Simulation summary

Task: estimate the RPBE result for diffusion of the pair of substitutional Ni and a vacancy on Si sites along the (131) twin boundary in C54 TiSi2 (a shortest, c longest) (remark: not checked against measurements).
Answer: migration barrier Em, [10-1] direction 1.49 eV, Ea for in-plane migration perpendicular to [10-1] 1.58 eV, minimum migration barrier over directions, relative to the bulk value 0.71 eV and migration barrier in the easiest direction minus the bulk's, plus the segregation energy -1.10 eV

Q: What does r2SCAN meta-GGA give for La diffusion by exchange with a vacancy in dititanium nitride (Ti2N) (space group P42/mnm, No. 136) (substitutional on the Ti site, paired with V_Ti) (remark: not checked against measurements; activation energies built on it missed their lab check)?
A: The activation energy for migration in the [001] direction is 3.55 eV, the upper bound on the barrier to 3D long-range migration, Em is 4.05 eV and the E_saddle,max (solute hops) − E_min (solute–vacancy pair) is 3.55 eV.

Q: What does PBEsol on r²SCAN geometries give for Ca diffusion by exchange with a vacancy in tantalum diboride (TaB2) (space group P6/mmm, No. 191) (substitutional on the Ta site, paired with V_Ta) (remark: not checked against measurements; activation energies built on it missed their lab check)?
A: The migration barrier within the (001) plane is 6.72 eV, the upper bound on the barrier to 3D long-range migration, Em is 9.51 eV and the E_saddle,max (solute hops) − E_min (solute–vacancy pair) is 5.10 eV.

Task: estimate the RPBE result for diffusion of the pair of substitutional Ti and a vacancy on Al sites along the Σ5 (310)[001] symmetric tilt grain boundary in CsCl-type RhAl (remark: not checked against measurements).
Answer: migration barrier Em, [001] direction 1.70 eV, migration barrier Em, [1-30] direction 3.41 eV, minimum migration barrier over directions, relative to the bulk value -0.92 eV and migration barrier in the easiest direction minus the bulk's, plus the segregation energy -1.62 eV

Task: estimate the r2SCAN meta-GGA result for interstitial Cd (Cd(i)) diffusion in trimolybdenum silicide (Mo3Si) (space group Pm-3n, No. 223) (remark: not checked against measurements; a lower path may be missing).
Answer: activation energy for migration in three dimensions 2.01 eV and formation energy of the highest transition state for Cd migration, referenced to bulk Cd 10.39 eV

Task: estimate the r2SCAN meta-GGA result for diffusion of the interstitial B along the Σ5 (310)[001] symmetric tilt grain boundary in fluorite CoSi2 (remark: not checked against measurements; a path might leave an antisite behind).
Answer: migration barrier Em, [001] direction 1.76 eV and migration barrier Em, [1-30] direction 2.24 eV

Q: What does r2SCAN meta-GGA give for interstitial Mn (Mn(i)) diffusion in titanium monosilicide (TiSi) (space group Pnma, No. 62) (a > c > b) (remark: not checked against measurements)?
A: The activation energy for migration in the [010] direction is 1.35 eV, the activation energy for migration in three dimensions is 1.92 eV and the formation energy of the highest transition state for Mn migration, referenced to bulk Mn is 4.55 eV.

Task: estimate the RPBE on r²SCAN geometries result for K diffusion by exchange with a vacancy in rhodium silicide (RhSi) (space group Pnma, No. 62) (substitutional on the Si site, paired with a Si vacancy, b < a < c setting) (remark: not checked against measurements; activation energies built on it missed their lab check).
Answer: activation energy for migration in the [010] direction 2.00 eV, upper bound on the barrier to 3D long-range migration, Em 2.68 eV and E_saddle,max (solute hops) − E_min (solute–vacancy pair) 2.00 eV

Q: What does PBEsol on r²SCAN geometries give for Cd diffusion by exchange with a vacancy in molybdenum disilicide (MoSi2) (space group I4/mmm, No. 139) (substitutional on the Si site, paired with V_Si) (remark: not checked against measurements; activation energies built on it missed their lab check)?
A: The migration barrier within the (001) plane is 0.78 eV, the upper bound on the barrier to 3D long-range migration, Em is 1.62 eV and the E_saddle,max (solute hops) − E_min (solute–vacancy pair) is 0.39 eV.

Task: estimate the r2SCAN meta-GGA result for Au diffusion by exchange with a vacancy in zirconium monocarbide (ZrC) (space group Fm-3m, No. 225) (substitutional on the Zr site, paired with V_Zr) (remark: not checked against measurements; an upper bound; a lower path may be missing; activation energies built on it missed their lab check).
Answer: activation energy for migration in three dimensions 5.49 eV and E_saddle,max (solute hops) − E_min (solute–vacancy pair) 4.31 eV

Q: What does RPBE give for the Si adatom on Ni/Si-terminated δ-Ni2Si(001) (ideal surface with the energetically preferred termination) (remark: the same calculation in r2SCAN missed its lab check on pure metals' adatoms; its lowest form is Ni vacancy plus Si adatom plus Ni adatom; this ideal face wouldn't be stable in equilibrium)?
A: The hopping barrier along [010] is 0.50 eV, the Q∥ (E_f + Em) for diffusion parallel to [010], stoichiometric crystal at 300 °C is 1.22 eV, the migration energy barrier Em along [010] with respect to the path's lowest metastable configuration is 0.49 eV, the energy of the saddle point for diffusion in the [010] direction with respect to the unreconstructed defect is 0.46 eV, the migration barrier perpendicular to [010] is 0.68 eV and the ΔEf + ΔEm for diffusive transport perpendicular to [010], stoichiometric crystal at 300 °C is 1.41 eV.

Task: estimate the DFT (PBEsol) result for diffusion of the pair of substitutional S and a vacancy on Ni sites along the Σ7 (321)[-111] symmetric tilt grain boundary in CsCl-type NiAl (remark: not checked against measurements).
Answer: migration barrier Em, [-111] direction 1.86 eV, migration barrier Em, [1-45] direction 2.09 eV, minimum migration barrier over directions, relative to the bulk value -0.84 eV and migration barrier in the easiest direction minus the bulk's, plus the segregation energy -2.31 eV